First-principles data

According to r²SCAN, FeNi₆Pt₁₂ (No. 148) has a DOS at EF of 0.91 per eV per atom. At the r²SCAN level, La21Mn8C12Sb7 (Fm-3m) shows an EFG tensor eigenvalue Vzz for Mn of 4.76 ×10²¹ V/m², a ηQ(Mn) of 0.76, a magnitude of CQ(Mn) of 38.0 MHz, a highest Mn NQR frequency of 10.4 MHz, an EFG tensor eigenvalue Vzz for C of 1.32 ×10²¹ V/m² and a ηQ(C) of 0.57. According to r²SCAN, Li₃Sr₂NbN₄ (No. 58) has an elastic stiffness C11 of 180 GPa, an elastic stiffness C12 of 52.3 GPa, an elastic stiffness C13 of 67.0 GPa, an elastic stiffness C22 of 169 GPa, an elastic stiffness C23 of 45.4 GPa and an elastic stiffness C33 of 151 GPa. At the r²SCAN level, MgCuZn₁₁ (No. 12) shows a ratio of absorption cross-section to particle volume for a small sphere suspended in water at wavelengths of 400 to 700 nm of 7.5 μm²/μm³ and a ratio of absorption cross-section to particle volume for a small sphere suspended in water at wavelengths of 700 to 1350 nm of 2.0 μm²/μm³.